* Si0.5Ge0.5(100)-(2×1), with one F on each dimer atom, etch step F2(g) → F (on a further Si and a further Ge) + F (on a further Si), with the surface's Si-Ge parted (the first reaction of F2 near the Si-Ge dimer bond of (*GeF)(*Si)2SiF), near the site: one Ge that starts bonded to F at 1.75, Si at 2.40, Si at 2.47 and Ge at 2.44 Å, 1.22 nm² cell: r2SCAN+rVV10 (remark: one random arrangement of the alloy; so low a frequency is only rough) TS imaginary frequency (lower bound) 160 1/cm
* α-cristobalite SiO2(101) with 4.9 single silanols per nm², reaction O-InMe(dmp)* + H2O → O-In(OH)(dmp)* + CH4 (co-reactant's ligand exchange; following O-H* + InMe2(dmp) → O-InMe(dmp)* + CH4; the grafted In is bonded to one O of the surface; dmp = 3-dimethylaminopropyl), 1.63 nm² cell: r2SCAN+rVV10 TS imaginary frequency (lower bound) 1151 1/cm
* Ge(100)-(2×1), with one H on each dimer atom, etch step (*Ge)2(*GeH)Ge(OH) + H2O(g) + H2O(g) → (*Ge)(*GeH)Ge(OH)2 + *GeH + H2O(g) (H2O breaking the Ge-Ge back bond, with a second H2O as the proton's relay), 1.28 nm² cell: r2SCAN+rVV10 TS imaginary frequency (lower bound) 885 1/cm